Simulation summary

[PBEsol] Ca2Lu2O5 (P4/mmm, tetragonal): enthalpy of formation = -3.01 eV per atom
[r2SCAN] Ta2TiWCo8 (P-4m2, tetragonal): average volume per atom = 12.6 A^3/atom
[LDA] NiSi2P3 (Cm, monoclinic): near-Fermi-level density of states (DOS, window half-width ≈ 0.4 eV) = 0.298 states/eV per atom
[PBEsol] HfZr2Pt2NiAl3 (Ima2, orthorhombic): average volume per atom = 16.7 A^3/atom
[SevenNet-0 (machine-learned potential)] YCu2BiO2Se2 (Cmm2, orthorhombic), Cmm2 order: S-wave velocity of the polycrystalline material = 1.819 km/s, θD from elastic constants = 236.3 K
[MACE-MPA-0 (machine-learned potential)] TaMnIr6 (P4/mmm, tetragonal): enthalpy of formation = -0.43 eV per atom
[PBEsol] SrOsF6 (R-3, rhombohedral): calculated band gap = 0.00 eV
[mBEEF] Sr2Pd4As3 (I-4m2), at 6 GPa: average volume per atom = 19.5 A^3/atom
[PBEsol] Mn2AlGa (P4/mmm, tetragonal): mL (most magnetic element) = 0.025 μB
[PBEsol+SOC] Cu2CrGaO4 (P-3m1, trigonal), spins parallel: net spin moment = 0.37 μ_B/atom
[PET-OMat-S (machine-learned potential)] CoB2PbO6 (R-3, rhombohedral): average volume per atom = 10.6 A^3/atom
[PBEsol] Ge2Si7C (Imm2, orthorhombic) (remark: without LO-TO splitting): highest Γ-point phonon frequency = 531 cm^-1